First-principles data

[HSE06 on r2SCAN geometries] amorphous InGaZnO4 (cooled at 3 K/ps), In atom (bonded to 6 O; 3.33 Å from the defect) at an O vacancy holding one H (charge +1; as H on metal; the missing O was bonded to 3 Ga; nearest metals Ga at 1.6 Å, Ga at 2.1 Å, Ga at 2.7 Å, Ga at 2.8 Å and In at 3.3 Å) (remark: such values missed their lab check, which had only other elements; a learned potential made the glass; includes a lasting rearrangement of the glass): C_Q (e²qQ/h) of ¹¹⁵In = 163 MHz
[PBEsol ΔSCF on r2SCAN+rVV10 geometries] CH3-terminated amorphous SiO2 (4.1 Si-CH3 nm⁻²), surface Si atom (bonded to 2 O and C, and to O of the adsorbate; 1.5 Å below the adsorbate-free surface's top heavy atom) beside adsorbed atomic O, 0.69 nm⁻² coverage (remark: its lab check passed, but had no case like this; one small patch, and a learned potential made the glass; at best metastable, as a reacted form is lower; a bond of the surface opens): Si 2p3/2 XPS peak position on a binding-energy scale zeroed at the adsorbate-free surface's vacuum level and calibrated with one measured line = 107.20 eV, Si 2p3/2 binding energy shift relative to the substrate peak = -0.63 eV
[HSE06] diamond cubic Si in Fd-3m, Ag on Si's site, charge -1, spin 1, about C3v symmetry, nucleus: Si with 4 Si at 2.35 to 2.36 Å, 6.02 Å from the atom with the most spin, mean of 3 alike (remark: the ground state is unsure): N↑ − N↓ in the atom's Voronoi cell = 0.020 electrons, integrated s spin density inside the atomic PAW sphere = 0.002 electrons, p-orbital spin population in the atom's PAW sphere = 0.008 electrons, integrated d spin density inside the atomic PAW sphere = 0.001 electrons
[harmonic transition-state theory on r2SCAN+rVV10//rev-vdW-DF2] loss of one H atom from adsorbed CH3NH2 to the Ru(0001) surface, leaving CH3NH* and H* (remark: the same calculation in rev-vdW-DF2 missed its lab check on barriers): log10 of the rate constant of the forward reaction in s⁻¹ at 200 °C = 1.7, log10 of the rate constant of the forward reaction in s⁻¹ at 300 °C = 3.7, log10 of the rate constant of the forward reaction in s⁻¹ at 400 °C = 5.0, log10(k_rev/s⁻¹) at 300 °C, per site at unit coverages = 0.6, log10 γ at 300 °C, γ = reaction probability per gas-surface collision = -0.4
[r2SCAN ΔSCF on r2SCAN+rVV10 geometries] bare Cu(111), O atom (bonded to C; O-C 1.15 Å) of intact adsorbed tricarbonyl(1,3-cyclohexadiene)ruthenium, coverage 1.14 per nm² (remark: not checked against measurements; at best metastable, as a reacted form is lower): core-level O 1s binding-energy shift (relative to O bonded to C in gaseous Ru(chd)(CO)3, after adding the adsorbate-free surface's work function) = -1.24 eV, initial-state part of the O 1s shift (relative to O bonded to C in gaseous Ru(chd)(CO)3, after adding the adsorbate-free surface's work function) = 0.89 eV, final-state (screening) part of the O 1s shift (relative to O bonded to C in gaseous Ru(chd)(CO)3, after adding the adsorbate-free surface's work function) = -2.13 eV
[transition-state theory on r2SCAN+rVV10] amorphous HfO2 film surface with an areal OH density of 6.7/nm², tetrakis(ethylmethylamido)hafnium adsorbed on a full inhibitor layer of trimethoxy(propyl)silane (bound by Si(nPr)(OMe)3 + H* → SiC5H13O2* + CH4O; 2.5 per nm²), 1.19 nm² supercell (remark: not checked against measurements; one patch of a glass that a learned potential made; with estimated vibrations): log10 of the rate coefficient for molecular desorption in s⁻¹ at 150 °C = 12.9
[transition-state theory on ωB97M-V//r2SCAN+rVV10] amorphous TiO2 film surface with an areal OH density of 4.1/nm², reaction O-H* + MoO2Cl2 → O-MoO2Cl* + HCl at a full inhibitor layer of butanethiol (bound by BuSH + OH* → C4H9S* + H2O; 2.7 per nm²), less one molecule per cell,, 1.46 nm² periodic slab, gas held at 10 Pa (remark: not checked against measurements; one patch of a glass that a learned potential made; with estimated vibrations): log10 of the forward rate constant from the adsorbed state (s⁻¹) at 400 °C = 3.5
[RPBE//rev-vdW-DF2] cyclo[CH(SiCl3)CHCHCHCH]* -> cyclo[CH(SiCl2)CHCHCHCH]* + Cl* on Si-terminated Mo3Si(110) (remark: DFT didn't follow the whole path; the reactant is unbound in this method, so this means little): activation energy (E_a) relative to the adsorbed reactant state = 0.56 eV
[r2SCAN-D4//ωB97X-D3(BJ)] gas-phase dissociative ionization e⁻ + AsH2(OiPr) → AsH2⁺ + OiPr + 2 e⁻ (remark: not checked against measurements): thermodynamic threshold energy at 0 K = 12.30 eV
[HSE06 on r2SCAN geometries] amorphous oxide with a metal composition of In:Ga:Zn = 3:2:1, O atom (bonded to 3 In and 1 Ga; 2.97 Å from the defect) at an O vacancy holding one H (charge +1; as H on metal; the missing O was bonded to 3 In and 1 Ga; nearest metals In at 1.9 Å, In at 2.2 Å, In at 2.6 Å, Ga at 2.7 Å and In at 3.8 Å) (remark: such values missed their lab check; a learned potential made the glass): ¹⁷O quadrupole coupling constant (C_Q) = 3.50 MHz
[detailed balance with unit sticking on rev-vdW-DF2] SiF3CH3 adsorbed on Ni/Si-terminated NiSi(111) (remark: this method missed its lab check on binding energies): desorption rate constant at 200 °C, log10(k/s⁻¹) = 12.6, desorption rate constant at 300 °C, log10(k/s⁻¹) = 13.0, desorption rate constant at 400 °C, log10(k/s⁻¹) = 13.3
[r2SCAN with spin–orbit coupling] α-ThSi2-type LaSi2 in I41/amd (remark: not checked against measurements): total Fermi surface area, summed over both spins = 21.2 Å⁻², Fermi velocity averaged over the Fermi surface = 7.28 ×10⁵ m/s, Fermi-level DOS per atom = 0.457 states/(eV atom)
[PBEsol ΔSCF on r2SCAN+rVV10 geometries] Mo(110)-(2×1) with 0.5 ML of O in threefold hollow sites, C atom (in C9H17N2Zr; bonded to 3 H and N; one of 4 alike) of reacted ZrCp(NMe2)3 (split into C9H17N2Zr (on Mo and O) and C2H6N (on Mo)), 0.89 nm⁻² coverage (remark: not checked against measurements; other products may be lower): C 1s core-level shift (CLS) referenced to C bonded to 3 H and N in a free ZrCp(NMe2)3 molecule, with the adsorbate-free substrate's work function added = -0.66 eV
[r2SCAN+rVV10] β-Si3N4(0001) surface with 6.0 NH2 and 6.0 NH groups per nm², N atom (in C2H7AlN; bonded to 2 H and Al; accepting 3 H bonds from N) of the adsorbed product of the step N-AlEt2* + NH3 → N-AlEt(NH2)* + C2H6 (earlier: AlEt3 monomer binds at N-H and loses Et as C2H6), 0.67 nm⁻² coverage (remark: the product may have lower forms): nitrogen–hydrogen bond length = 1.02 angstrom, nitrogen–aluminum bond length = 1.87 angstrom, shortest H-bond length H···A (accepted from N) = 1.92 angstrom, z coordinate relative to the highest non-hydrogen atom of the slab without adsorbate = 0.8 angstrom
[PBEsol ΔSCF on r2SCAN+rVV10 geometries] hydroxylated alpha-phase Al2O3 (0001) with 15.3 × 10¹⁴ bridging OH groups per cm², C atom (in C2H7OSi; bonded to 3 H and Si; one of 2 alike) of the adsorbed product of the step O-SiMe2(NMe2)* + H2O → O-SiMe2(OH)* + HNMe2 (earlier: SiMe2(NMe2)2 binds at O-H and loses NMe2 as HNMe2), 0.73 nm⁻² coverage (remark: not checked against measurements; the product may have lower forms): C 1s XPS chemical shift vs. C bonded to 3 H and one Si in gas-phase BDMADMS = -1.16 eV
[RPBE//r2SCAN+rVV10] NiAl(110) at a terrace Cl density of 6.5 per nm², etch step *AlCl2 + *Cl → AlCl3(g) (the Al is an adatom, and takes Cl from the terrace), 0.92 nm² surface cell (remark: not checked against measurements): desorption energy of the volatile product = 0.16 eV, desorption energy of the gaseous product from its lowest adsorbed form found = 0.60 eV
[RPBE//r2SCAN+rVV10] originally adsorbate-free diamond(100) with rows of non-buckled dimers in 2×1 order, with 7.9 H nm⁻² added by adsorption, removal of one surface atom as CH2(g), 1.01 nm² surface cell (remark: not checked against measurements; an upper bound; r2SCAN+rVV10's magnetism here may be an artefact): removal energy at the easiest site found, with any ligands taken from the surface = 9.52 eV
[RPBE on rescaled rev-vdW-DF2 geometries] Pt in place of one Si atom 4.5 Å below the Si-terminated hexagonal MoSi2(10-11) surface (remark: the same calculation in rev-vdW-DF2 missed its lab check on pure metals): substitution energy of Pt for Si relative to bulk Pt and bulk Si = 1.26 eV
[ωB97M-V//ωB97X-D3(BJ)] gas-phase dissociation Ni(C2Me2)(CO)2⁺ → Ni(CO)2 + MeC≡CMe⁺, C2Me2: 2-butyne (remark: not checked against measurements; the double hybrid and the other functionals disagree): E_diss at 0 K = 3.72 eV
[HISS] Cl on O's site in amorphous In-Ga oxide (In:Ga = 1:5), at an O site originally bonded to Ga at 1.87 Å, Ga at 1.89 Å, In at 2.13 Å (remark: a learned potential made the glass; not checked against measurements; one site in one model; includes a lasting rearrangement of the glass): reaction energy for filling the oxygen vacancy with ½Cl2 (charge state 0 → +1, Fermi level at the CBM, negative if favorable) = -1.62 eV
[transition-state theory on rev-vdW-DF2//r2SCAN+rVV10] amorphous WO3 with 4.1 OH/nm² (model of the native oxide on W), tricarbonyl(trimethylenemethane)ruthenium adsorbed, 1.46 nm² supercell (remark: not checked against measurements; one patch of a glass that a learned potential made): Arrhenius parameter E_a of molecular desorption at 250 °C = 0.47 eV, log10 of the rate coefficient for molecular desorption in s⁻¹ at 150 °C = 11.5, log10 of the rate coefficient for molecular desorption in s⁻¹ at 250 °C = 12.6
[harmonic transition-state theory on RPBE//rev-vdW-DF2] the reaction SiBrCH3* → CH3* + SiBr* on Si-terminated tetragonal WSi2(112) (remark: a much lower path may exist): log10 of the rate constant of the forward reaction in s⁻¹ at 200 °C = -1.9, log10 of the rate constant of the forward reaction in s⁻¹ at 300 °C = 0.6, log10 of the rate constant of the forward reaction in s⁻¹ at 400 °C = 2.4, log10(k_rev/s⁻¹) at 300 °C, per site at unit coverages = -1.9
[RPBE] C2H4 adsorbate on a clean RuAl(110) substrate, adsorbed as the whole molecule, 1.00 per square nanometre: shortest C-Ru bond length between adsorbate and surface = 2.26 angstrom
[ωB97X-D3(BJ)] vapor-phase conversion of WOCl4 and SiH(CH3)3 into WH(O)Cl3 and SiCl(CH3)3 by exchange of ligands: entropy change from separated reactants to the transition state on the singlet potential energy surface at 298 K and 1 bar = -171.6 J/(mol K), ZPE contribution to ΔH‡ relative to the separated reactants on the singlet surface = 4.4 kJ mol⁻¹
[RPBE//rev-vdW-DF2] reaction Rh(acac)(cod)(g) + 11/2 N2H4(g) → Rh(s) + 11 HCN(g) + 2 CO(g) + 15 H2(g), acac: acetylacetonate, cod: 1,5-cyclooctadiene (remark: this method missed its lab check, putting depositions too far uphill): E_elec(products) − E_elec(reactants) = 13.91 eV, Δ_rG at 200 °C, p_i = 1 bar for every gas = -4.88 eV, Δ_rG at 300 °C, p_i = 1 bar for every gas = -7.92 eV, Δ_rG at 400 °C, p_i = 1 bar for every gas = -11.01 eV
[PBEsol on HSE06 geometries] hexagonal lanthanum(III) oxide in P-3m1, vacant O site complexed with a vacant La site (Va_{O}–Va_{La}), charge -2, spin 1/2, on the O site with 4 La at a mean 2.39 Å, about Cs symmetry, nucleus: La with 7 O at 2.36 to 2.75 Å, 5.51 Å from the atom with the most spin: N↑ − N↓ in the atom's Voronoi cell = 0.003 electrons